Simulation summary

We ran r²SCAN+rVV10//rev-vdW-DF2 on adsorbed CH2CHCH2O on Co(0001) (remark: the same calculation in rev-vdW-DF2 missed its lab check) and found that its energy of formation from CH4(g), H2O(g) and H2(g) is 2.45 eV. We ran r²SCAN+rVV10//rev-vdW-DF2 on SiH2SiH2 on Co/Si-terminated CoSi2(110) (remark: the same calculation in rev-vdW-DF2 missed its lab check) and found that its formation energy (reference species: SiH4(g), H2(g)) is -2.27 eV. When O vacancy in the vicinity of the a-InGaZnO4/a-SiO2 interface (model no. 2) (5.2 Å into the amorphous InGaZnO4 from interface 1, at a site bonded to 1 Ga + 1 In + 2 Zn, Fermi level at the VBM of amorphous InGaZnO4, against O2 molecules) is calculated with r2SCAN (remark: one site in one model; not converged with the cell's size; not checked against measurements), the formation energy of the defect with charge q = +1 is 2.64 eV. We ran HSE06 (relaxed in HSE06) on self-trapped holes (a peroxide at charge +2) in amorphous InGaZnO4 (on atoms within a few Å of an O site at the top of the valence band, originally bonded to Zn at 1.89 Å, Zn at 1.98 Å, Zn at 2.00 Å, Zn at 2.00 Å, Fermi level at the conduction band minimum, against the perfect film) (remark: a learned potential made the glass; not checked against measurements, and a related check on crystals missed; one site in one model) and found that its formation energy at charge +2 is 3.14 eV and its formation energy at charge +1 is 1.91 eV. We ran rev-vdW-DF2 on adsorbed SiH2Cl on Mo(321) (remark: this method missed its lab check; some starts fell apart, so it may be short-lived) and found that its energy of formation from SiH4(g), HCl(g) and H2(g) is -3.46 eV. When H_i near the pseudomorphic Si0.75Ge0.25/Si(001) interface (4.1 Å into the Si from interface 1, bonded to 2 Si at charge +1, bonded to 1 Si at charge -1, Fermi level at the VBM of Si0.75Ge0.25, against H2 molecules) is calculated with r2SCAN (remark: one site in one model; its depth differs with its charge; not checked against measurements), the formation energy of the defect with charge q = +1 is 1.32 eV. We ran HSE06 (relaxed in HSE06) on H interstitial in an amorphous In-Zn mixed oxide (In:Zn = 2:1 by moles of metal) (mean over sites, Fermi level at the conduction band minimum, against ½H2) (remark: a learned potential made the glass; not checked against measurements) and found that its formation energy at charge +1 is -1.20 eV. When SiH3SiH2SiH2 adsorbed on Si-terminated C54-TiSi2(111) precovered with 10.3 Cl per nm² (1.36 nm² cell) is calculated with optB88-vdW//rev-vdW-DF2 (remark: the same calculation in rev-vdW-DF2 missed its lab check on clean surfaces; the surface itself rearranges; the layer rearranges into a lower form than its reference; the layer has a lower arrangement that the search missed; may include a further rebuilding of the surface), the formation energy (reference species: SiH4(g), H2(g)) is 0.26 eV and the adsorption energy penalty vs. the clean surface (positive = weaker binding) is 0.87 eV. We ran RPBE//rev-vdW-DF2 on W(cyclo[CCHCHCHCHCH])(C6H6) adsorbed on Si-terminated tetragonal WSi2(112) (remark: the same calculation in rev-vdW-DF2 missed its lab check) and found that its formation energy referenced to solid W and gas-phase CH4 and H2 is 15.55 eV. We ran RPBE//rev-vdW-DF2 on Ir(CH3C(O)CC(CH3)O)(acac)2 adsorbed on Ir(111) precovered with 15.5 Si per nm² (1.61 nm² cell, acac: acetylacetonate) (remark: the same calculation in rev-vdW-DF2 missed its lab check on clean surfaces; an adsorbed state may be short-lived) and found that its energy of formation from Ir(s), CH4(g), H2O(g) and H2(g) is 21.64 eV. We ran DD-PBE0 on N on O's site in amorphous Ga-Zn oxide (Ga:Zn = 1:1) (at an O site originally bonded to Ga at 1.88 Å, Ga at 1.88 Å, Ga at 1.97 Å, Fermi level at the conduction band minimum, against ½N2 and ½O2) (remark: a learned potential made the glass; not checked against measurements, and a related check on crystals missed; one site in one model) and found that its formation energy at charge +1 is 6.68 eV and its formation energy at charge -1 is 2.50 eV. We ran RPBE//rev-vdW-DF2 on RuCp adsorbed on Ru/Si-terminated CsCl-type RuSi(110) (remark: the same calculation in rev-vdW-DF2 missed its lab check) and found that its formation energy referenced to solid Ru and gas-phase CH4 and H2 is 6.50 eV. We ran RPBE//rev-vdW-DF2 on Ta(HBr)(NH) adsorbed on the nitrogen-terminated (10-11) face of epsilon-phase TaN (remark: the same calculation in rev-vdW-DF2 missed its lab check) and found that its energy of formation from Ta(s), HBr(g), NH3(g) and H2(g) is -0.37 eV. We ran optB88-vdW//rev-vdW-DF2 on atomic O adsorbed on Al/Ni-terminated NiAl(110) precovered with 4.3 CO per nm² (0.94 nm² cell) (remark: the same calculation in rev-vdW-DF2 missed its lab check on clean surfaces) and found that its formation energy (reference species: H2O(g), H2(g)) is -1.32 eV and its adsorption energy penalty vs. the clean surface (positive = weaker binding) is -0.36 eV. When Rh(C2H4)Cp adsorbed on Si-terminated MnP-type RhSi(011) (axes b < a < c) is calculated with optB88-vdW//rev-vdW-DF2 (remark: the same calculation in rev-vdW-DF2 missed its lab check), the formation energy referenced to solid Rh and gas-phase CH4 and H2 is 6.40 eV. We ran RPBE//rev-vdW-DF2 on Ni(CH3CH(CH3)NCHCHNC(CH3)CH3)(iPr-dad) adsorbed on Ni/Si-terminated NiSi(111) precovered with 13.0 Si per nm² (1.54 nm² cell, iPr-dad: 1,4-diisopropyl-1,4-diazabutadiene) (remark: the same calculation in rev-vdW-DF2 missed its lab check on clean surfaces; the surface itself rearranges; the search may have missed a lower arrangement of the layer) and found that its energy of formation from Ni(s), CH4(g), NH3(g) and H2(g) is 19.83 eV and its adsorption energy penalty vs. the clean surface (positive = weaker binding) is 1.14 eV.